carbon (C), substitutional nitrogen atom in a sheet, 3.12% N doping by PBE -> work function Φ 3.43 eV
Ta, (110) film, about 9 Å thick, with Ti for the outermost Ta by PBE -> work function Φ 3.98 eV
L12 scandium trialuminide, (111) face, film thickness 11.8 Å by r2SCAN -> work function Φ 4.36 eV
nickel monosilicide (NiSi) (Pmmn), (010) face, film thickness 9.8 Å by r2SCAN -> work function Φ 4.98 eV [measured: NiSi (Pnma): work function = 4.82 eV]
palladium monosilicide (PdSi) (Pmmn), (001) face, film thickness 10.0 Å by PBEsol (remark: doubtful) -> work function Φ 4.11 eV
CrB-type NbB (Cmcm), (001) surface, 6.3 Å film by vdW-DF-C09 -> work function Φ 3.51 eV [measured: NbB (Cmcm): work function = 3.61 eV (298 K)]
Ti5NbN6 (C2/m), (100) surface, 19.1 Å film by PBEsol -> work function Φ 3.15 eV
nickel monogermanide (NiGe) (Pmmn), (010) face, film thickness 10.1 Å by PBE -> work function Φ 4.57 eV
Co1 F4 Mg1 (Cmmm), (010) face, film thickness 9.9 Å by PBEsol -> work function Φ 5.17 eV
tistarite (dititanium trioxide), (0001) face, film thickness 7.0 Å by PBE -> work function Φ 3.16 eV [measured: Ti2O3 (R-3c): work function = 3.9 eV (single crystal, (10-12) face, UHV cleaved)]
MoC, (10-10) film, about 10 Å thick by r2SCAN -> work function Φ 4.43 eV
Cu2 Ni1 Sn1 (P2₁/m), (010) face, film thickness 6.4 Å by r2SCAN -> work function Φ 4.71 eV